{"compound": "HfO2:(Sr,W) in the polar Pca2₁ phase, on 3.12% and 3.12% of cation sites respectively", "system": "cell relaxed to zero stress, single Hf30SrWO64 SQS, all units switched together via the tetragonal structure", "method": "r²SCAN", "remark": "not checked against measurements; the tetragonal structure is distorted", "energy of the switched state relative to the initial state, with the dopant sites unchanged [meV per formula unit]": -6.4, "half of the polarisation reversal 2P_s along the c-axis [μC cm⁻²]": 50.5}
{"compound": "ferroelectric orthorhombic ZrO2 (space group Pca21) with 6.25% of the anion sites occupied by Se", "system": "mechanically free, Zr32O60Se4 cell, homogeneous polarization reversal along the pathway through the tetragonal polymorph", "method": "LDA", "remark": "not checked against measurements; the tetragonal structure is no minimum here, so the path may pass by others", "energy of the switched state relative to the initial state, with the dopant sites unchanged [meV per formula unit]": -0.1, "half of the polarisation reversal 2P_s along the c-axis [μC cm⁻²]": 64.1}
{"compound": "polar orthorhombic (Pca21) Hf0.5Zr0.5O2 with Si on 3.12% of the cation sites and Ce on 3.12% of the cation sites", "system": "stress-free, one quasi-random Hf15Zr15SiCeO64 cell, uniform polarization reversal with the polar and spacer layers swapping roles", "method": "r²SCAN", "remark": "not checked against measurements", "energy of the switched state relative to the initial state, with the dopant sites unchanged [meV per formula unit]": 4.5, "half of the polarisation reversal 2P_s along the c-axis [μC cm⁻²]": 46.8}
{"compound": "vacancy-compensated Gd-doped Pca2₁ HfO2, Gd on 6.25% of cation sites and vacancies on 1.56% of O sites", "system": "(001) layer under equibiaxial strain of +3%, one Hf30Gd2O63 special quasi-random cell, domain-wall-free polarization reversal through the tetragonal phase", "method": "PBEsol", "remark": "not checked against measurements", "energy of the switched state relative to the initial state, with the dopant sites unchanged [meV per formula unit]": 17.7, "half of the polarisation reversal 2P_s along the c-axis [μC cm⁻²]": 37.5}
{"compound": "Al,H-codoped polar orthorhombic HfO2 (Pca2₁) with Al on 6.25% of cation sites and H on 3.12% of anion sites", "system": "zero stress, single Hf30Al2O62H2 SQS cell, homogeneous polarization switching with polar and spacer layers interchanged", "method": "LDA", "remark": "not checked against measurements", "energy of the switched state relative to the initial state, with the dopant sites unchanged [meV per formula unit]": 35.9, "half of the polarisation reversal 2P_s along the c-axis [μC cm⁻²]": 51.3}
{"compound": "ZrO2:(Mg,W) in the polar Pca2₁ phase, on 3.12% and 3.12% of cation sites respectively", "system": "zero stress, single Zr30MgWO64 SQS cell, homogeneous polarization switching with polar and spacer layers interchanged", "method": "r²SCAN+rVV10", "remark": "not checked against measurements", "energy of the switched state relative to the initial state, with the dopant sites unchanged [meV per formula unit]": -1.5, "half of the polarisation reversal 2P_s along the c-axis [μC cm⁻²]": 52.7}
{"compound": "ferroelectric orthorhombic ZrO2 (space group Pca21) with 3.12% of the anion sites occupied by S", "system": "uniform switching with interconversion of polar and spacer layers, Zr32O62S2 supercell, no external stress", "method": "LDA", "remark": "not checked against measurements", "energy of the switched state relative to the initial state, with the dopant sites unchanged [meV per formula unit]": 39.9, "half of the polarisation reversal 2P_s along the c-axis [μC cm⁻²]": 57.9}
{"compound": "vacancy-compensated Al-doped Pca2₁ HfO2, Al on 12.5% of cation sites and vacancies on 3.12% of O sites", "system": "film orientation (111), biaxial strain 0%, one Hf28Al4O62 SQS, switching path: uniform, polar ↔ spacer layer swap", "method": "r²SCAN+rVV10", "remark": "not checked against measurements; a more distorted form of the stress-free polar phase is lower", "energy of the switched state relative to the initial state, with the dopant sites unchanged [meV per formula unit]": -23.0, "half of the polarisation reversal 2P_s along the c-axis [μC cm⁻²]": 32.8, "spontaneous polarisation normal to the film surface, Ps,⊥ [μC cm⁻²]": 19.1}
{"compound": "vacancy-compensated Sc-doped Pca2₁ Hf0.75Zr0.25O2, Sc on 6.25% of cation sites and vacancies on 1.56% of O sites", "system": "zero stress, single Hf23Zr7Sc2O63 SQS cell, homogeneous polarization switching with polar and spacer layers interchanged", "method": "r²SCAN", "remark": "not checked against measurements", "energy of the switched state relative to the initial state, with the dopant sites unchanged [meV per formula unit]": 12.9, "half of the polarisation reversal 2P_s along the c-axis [μC cm⁻²]": 48.8}
{"compound": "polar Pca2₁ phase of Hf0.25Zr0.75O2 with 6.25 cat.% Ti", "system": "zero stress, single Zr23Hf7Ti2O64 SQS cell, homogeneous polarization switching with polar and spacer layers interchanged", "method": "PBEsol", "remark": "not checked against measurements", "energy of the switched state relative to the initial state, with the dopant sites unchanged [meV per formula unit]": 0.4, "half of the polarisation reversal 2P_s along the c-axis [μC cm⁻²]": 53.8}
{"compound": "ZrO2:(Ba,Nb) in the polar Pca2₁ phase, on 3.12% and 6.25% of cation sites respectively", "system": "zero stress, single Zr29Nb2BaO64 SQS cell, homogeneous polarization switching with polar and spacer layers interchanged", "method": "PBEsol", "remark": "not checked against measurements", "energy of the switched state relative to the initial state, with the dopant sites unchanged [meV per formula unit]": -0.6, "half of the polarisation reversal 2P_s along the c-axis [μC cm⁻²]": 54.1}
{"compound": "Al,H-codoped polar orthorhombic HfO2 (Pca2₁) with Al on 3.12% of cation sites and H on 1.56% of anion sites", "system": "zero stress, single Hf31AlO63H SQS cell, homogeneous polarization switching with polar and spacer layers interchanged", "method": "PBEsol", "remark": "not checked against measurements", "energy of the switched state relative to the initial state, with the dopant sites unchanged [meV per formula unit]": 16.8, "half of the polarisation reversal 2P_s along the c-axis [μC cm⁻²]": 51.8}